## Ti3Ni3GaSi2 in P-62m, #189, temperature: 1200
PET-MAD results
mean linear thermal expansion coefficient from 300 to 1200 K by molecular dynamics with a universal interatomic potential: 11.3 10⁻⁶/K
axial CTE anisotropy α_max − α_min (300–1200 K, universal MLIP MD): 16.0 10⁻⁶/K

## GdRh2GeSi in I4mm, #107, temperature: 1200
PET-OMat results
mean linear thermal expansion coefficient from 300 to 1200 K by molecular dynamics with a universal interatomic potential: 11.8 10⁻⁶/K
axial CTE anisotropy α_max − α_min (300–1200 K, universal MLIP MD): 9.2 10⁻⁶/K

## UPt2GaSi in P4/nmm, temperature: 1200
PET-OMat results
mean linear thermal expansion coefficient from 300 to 1200 K by molecular dynamics with a universal interatomic potential: 16.9 10⁻⁶/K
axial CTE anisotropy α_max − α_min (300–1200 K, universal MLIP MD): 59.1 10⁻⁶/K

## Hf3Ti2Pt3C in P6_3/mcm, #193, temperature: 1200
PET-MAD results
mean linear thermal expansion coefficient from 300 to 1200 K by molecular dynamics with a universal interatomic potential: 10.1 10⁻⁶/K
axial CTE anisotropy α_max − α_min (300–1200 K, universal MLIP MD): 21.5 10⁻⁶/K

## AlPO4 in I-4, #82, temperature: 1200
PET-MAD results
mean linear thermal expansion coefficient from 300 to 1200 K by molecular dynamics with a universal interatomic potential: 3.1 10⁻⁶/K

## Th2AgAuIn2 in P63mc, temperature: 1200
PET-MAD results
mean linear thermal expansion coefficient from 300 to 1200 K by molecular dynamics with a universal interatomic potential: 9.7 10⁻⁶/K
axial CTE anisotropy α_max − α_min (300–1200 K, universal MLIP MD): 5.6 10⁻⁶/K

## LiSi2BO6 in C2, #5, temperature: 1200
PET-MAD results
mean linear thermal expansion coefficient from 300 to 1200 K by molecular dynamics with a universal interatomic potential: 9.5 10⁻⁶/K

## Na4SnO3 in Cc, temperature: 1200
PET-MAD results
mean linear thermal expansion coefficient from 300 to 1200 K by molecular dynamics with a universal interatomic potential: 29.7 10⁻⁶/K
axial CTE anisotropy α_max − α_min (300–1200 K, universal MLIP MD): 13.9 10⁻⁶/K

## YPtSi2 in Immm, temperature: 1200
PET-MAD results
mean linear thermal expansion coefficient from 300 to 1200 K by molecular dynamics with a universal interatomic potential: 11.3 10⁻⁶/K
axial CTE anisotropy α_max − α_min (300–1200 K, universal MLIP MD): 7.5 10⁻⁶/K

## TiSi5O12 in I-4, #82, temperature: 1200
PET-MAD results
mean linear thermal expansion coefficient from 300 to 1200 K by molecular dynamics with a universal interatomic potential: -2.7 10⁻⁶/K
axial CTE anisotropy α_max − α_min (300–1200 K, universal MLIP MD): 2.1 10⁻⁶/K